Compound	Space group	Method	Density of states N(E) averaged over approximately EF ± 0.2 eV [states/eV per atom]
Ni6SbTe2	I4mm	HSE12	0.314